Calculated properties

Q: What does DFT (LDA) give for the Ag₂PdSn (100) surface (space group Pmmn) (9.4 Å thick film)?
A: The DOS within ~0.2 eV of EF is 0.387 states/eV per atom.

Task: estimate the DFT (LDA) result for the SnPbGe₂ (100) surface (space group Pmn2₁) (6.6 Å thick film).
Answer: DOS within ~0.2 eV of EF 0.389 states/eV per atom

Q: What does DFT (LDA) give for the δ-TiH₂ (111) surface (23.0 Å thick film)?
A: The DOS within ~0.2 eV of EF is 0.667 states/eV per atom.

Q: What does DFT-PBEsol give for the ScAg₂Al (110) surface (space group Fm-3m) (4.6 Å thick film)?
A: The DOS within ~0.2 eV of EF is 0.606 states/eV per atom.

Task: estimate the DFT-r2SCAN result for Mn₃Ir (space group P6₃/mmc).
Answer: DOS within ~0.2 eV of EF 1.049 states/eV per atom

Q: What does vdW-DF-cx give for Al₄P₂S₃ (space group P-6m2)?
A: The DOS within ~0.2 eV of EF is 0.192 states/eV per atom.

Q: What does optB86b-vdW give for hcp Sr (space group P63/mmc)?
A: The DOS within ~0.2 eV of EF is 1.516 states/eV per atom and the ⟨vF⟩ is 2.568 10⁵ m/s.

Q: What does vdW-DF-C09 give for the B27 TiSi (100) surface (13.1 Å thick film)?
A: The DOS within ~0.2 eV of EF is 0.529 states/eV per atom.

Task: estimate the DFT (LDA) result for the (111) surface of Al (space group Fm-3m) (7.0 Å film) (remark: doubtful).
Answer: DOS within ~0.2 eV of EF 0.337 states/eV per atom

Q: What does DFT-PBEsol give for the rutile-type OsO₂ (100) surface (11.2 Å thick film)?
A: The DOS within ~0.2 eV of EF is 0.512 states/eV per atom.

Q: What does DFT-r2SCAN give for the CoNiSi₂ (010) surface (space group Pmc2₁) (11.5 Å thick film)?
A: The DOS within ~0.2 eV of EF is 0.427 states/eV per atom.

Task: estimate the DFT-PBEsol result for the PdNiSi₄ (11-20) surface (space group R-3m) (3.9 Å thick film).
Answer: DOS within ~0.2 eV of EF 0.374 states/eV per atom